DFT results

| crystal | symmetry | functional | result | observed |
|---|---|---|---|---|
| Ag5Sn2Cl9 | I4/mmm | r²SCAN | ρ 4.44 g/cm³; decomposition energy ΔEd (compound minus competing phases) 86 meV per atom; cohesive energy of the solid 2.76 eV/atom | - |
| AgPbSeF | P4/nmm | r2SCAN+rVV10 | ρ 8.63 g/cm³; decomposition energy ΔEd (compound minus competing phases) 0 meV per atom; cohesive energy of the solid 3.65 eV/atom | - |
| SnGe4Te5 | I4/m | r2SCAN+rVV10 | ρ 6.38 g/cm³; cohesive energy of the solid 3.29 eV/atom | - |
| Mn2RuPd6Pt3 | P-3m1 | r²SCAN | ρ 13.31 g/cm³; decomposition energy ΔEd (compound minus competing phases) 47 meV per atom; cohesive energy of the solid 4.79 eV/atom; DOS at EF 0.72 per eV per atom | - |
| Fe2PtGe | I-4m2 | r²SCAN | ρ 11.64 g/cm³; cohesive energy of the solid 4.85 eV/atom; DOS at EF 0.369 per eV per atom | - |
| SrIrSn | P-62m | r²SCAN | ρ 9.51 g/cm³; decomposition energy ΔEd (compound minus competing phases) 116 meV per atom; cohesive energy of the solid 4.54 eV/atom; DOS at EF 0.46 per eV per atom | - |
| 1T-Li2MnO2 | - | r²SCAN | ρ 3.69 g/cm³; decomposition energy ΔEd (compound minus competing phases) 39 meV per atom; cohesive energy of the solid 4.34 eV/atom | - |
| FeGe10 | P-3m1 | r²SCAN | ρ 5.41 g/cm³; cohesive energy of the solid 3.80 eV/atom; DOS at EF 0.183 per eV per atom | - |
| ScTeI | R3m | r2SCAN+rVV10 | ρ 4.91 g/cm³; decomposition energy ΔEd (compound minus competing phases) 31 meV per atom; cohesive energy of the solid 4.13 eV/atom | - |
| V2Zn4O | P-3m1 | r²SCAN | ρ 7.00 g/cm³; cohesive energy of the solid 3.24 eV/atom; DOS at EF 0.15 per eV per atom | - |
| Tl3Hf2Br9 | P63/m | rev-vdW-DF2 | ρ 6.37 g/cm³; decomposition energy ΔEd (compound minus competing phases) 59 meV per atom | - |
| NpPd3Be2 | P6/mmm | GGA-PBE | ρ 10.51 g/cm³; decomposition energy ΔEd (compound minus competing phases) 75 meV per atom; cohesive energy of the solid 4.38 eV/atom; DOS at EF 1.01 per eV per atom | - |
| NaMn2F6 | Pc | r2SCAN+U | ρ 3.47 g/cm³; DOS at EF 0.128 per eV per atom | - |
| Ce3Ni7Al13Ge6 | R3m | r²SCAN | ρ 5.45 g/cm³; decomposition energy ΔEd (compound minus competing phases) 35 meV per atom; cohesive energy of the solid 4.54 eV/atom; DOS at EF 0.34 per eV per atom | - |
| K2MgB7P9 | P1 | r2SCAN+rVV10 | ρ 2.56 g/cm³; decomposition energy ΔEd (compound minus competing phases) 52 meV per atom; cohesive energy of the solid 4.69 eV/atom | - |
| MgC2 | P42/mnm | r²SCAN | ρ 2.10 g/cm³; decomposition energy ΔEd (compound minus competing phases) 310 meV per atom; cohesive energy of the solid 5.34 eV/atom | density = 2.07 g/cm³ (tetragonal) |